First-principles data

Crystal; Symmetry; Theory; Remark; Energy of mixing from Ca4Sb2O and Ca4Bi2O in the I4/mmm structure [meV/atom]
Ca₄BiSbO; Cmcm, No. 63; LDA; doubtful: it includes the strain energy of another functional's geometry; 1.029